{"formula": "amorphous InGaZnO4", "case": "O atom (bonded to 4 In; 3.06 Å from the defect) at interstitial H (charge +1; as a hydroxyl; nearest metals Ga at 2.3 Å, Zn at 2.5 Å, Zn at 2.5 Å, In at 2.6 Å and Zn at 2.7 Å)", "xc": "r²SCAN", "remark": "not checked against measurements; a learned potential made the glass; without the cell's charged background, about 0.2 eV higher per unit of positive charge; with the core hole its sign may differ", "ΔE_B(O 1s, initial state) with respect to the pristine-film O average [eV]": 0.04, "ΔE_B(O 1s, initial state) with respect to the same site in the defect-free cell [eV]": 0.04}